When a self-trapped hole (STH) in ordered BeTe₀.₅Se₀.₅ (I-42d) is calculated with r²SCAN (remark: no self-trapped carrier was found), the trapping energy is 0.00 eV.
We ran r²SCAN on an excess electron self-trapped as a small polaron in Aurivillius-phase SrBi₂Nb₂O₉ (Cmc2₁) and found that its trapping energy is 0.11 eV, its level below conduction band is 0.85 eV and its distortion energy is 0.74 eV.
When an excess electron self-trapped as a small polaron in Mg₂HgTe₃ (Cc) is calculated with r2SCAN+rVV10 (remark: no self-trapped carrier was found), the trapping energy is 0.00 eV.
We ran r²SCAN on an excess electron self-trapped as a small polaron in LiSi₂N₃ (Cmc2₁) and found that its trapping energy is 0.60 eV, its level below conduction band is 2.77 eV, its distortion energy is 2.17 eV and its hopping barrier is 0.60 eV.
We ran r²SCAN on a self-trapped hole in Zn3BeSe4 (P-43m) (remark: no self-trapped carrier was found) and found that its trapping energy is 0.00 eV.
When an excess electron self-trapped as a small polaron in BaGa₂As₂ (P2₁/c) is calculated with r2SCAN+rVV10 (remark: no self-trapped carrier was found), the trapping energy is 0.00 eV.
We ran r²SCAN on a self-trapped hole in HfSnO4 (Cmmm) and found that its trapping energy is 0.29 eV, its level above valence band is 1.39 eV, its distortion energy is 1.10 eV and its hopping barrier is 0.26 eV.
When an excess electron self-trapped as a small polaron in CdIn₄As₄Se (R3m) is calculated with r2SCAN+rVV10 (remark: no self-trapped carrier was found), the trapping energy is 0.00 eV.